Computed values

an O vacancy near the interface of HfO2 on Si(001), 6.5 Å into the amorphous HfO2 from interface 1, the upper (001) face of Si against HfO2, total charge 0, reaction: the O vacancy + H2 → 2 H on its cations
functional: r²SCAN+rVV10
remark: one path at one site in one model; the H2 is bound to the site; a doubtful saddle; no saddle lies above both ends; not checked against measurements
transition-state energy, ETS, with the bare neutral site and H2 in the gas phase as the energy zero: 0.54 eV

near-interface O vacancy in SiO2/GaN(1-100), 0.7 Å into the amorphous SiO2 from interface 1, total charge 0, reaction: the O vacancy + H2 → 2 H on its cations
functional: HISS
remark: one path at one site in one model; an end point may not be fully relaxed; not checked against measurements
transition-state energy, ETS, with the bare neutral site and H2 in the gas phase as the energy zero: 2.19 eV

intact Zn–O bond near the interface of amorphous Al2O3 on a ZnO(11-20) substrate, 0.1 Å into the ZnO from interface 1, total charge 0, reaction: Zn-O + H2 → Zn-H + H-O
functional: RPBE
remark: one path at one site in one model; not checked against measurements
transition-state energy, ETS, with the bare neutral site and H2 in the gas phase as the energy zero: 2.89 eV
EFS − E(site⁰) − E(H2, gas): 2.45 eV

regular Si-O bond near the interface of HfO2/SiO2 on a Si0.75Ge0.25(001) layer strained to Si, 1.7 Å into the amorphous SiO2 from interface 1, the upper (001) face of Si0.75Ge0.25 against SiO2, total charge 0, reaction: among the atoms of Si-O + H2, a step that breaks Hf-H and H-H and forms O-H and Si-H
functional: r²SCAN+rVV10
remark: one path at one site in one model; a more direct path may be much lower; not checked against measurements
transition-state energy, ETS, with the bare neutral site and H2 in the gas phase as the energy zero: 2.62 eV

O vacancy near the interface of SiO2 on relaxed Si0.25Ge0.75(001), 1.4 Å into the amorphous SiO2 from interface 1, total charge 0, reaction: Si-Si + H2 → Si-H + H-Si
functional: HSE06
remark: one path at one site in one model; not checked against measurements
transition-state energy, ETS, with the bare neutral site and H2 in the gas phase as the energy zero: 2.71 eV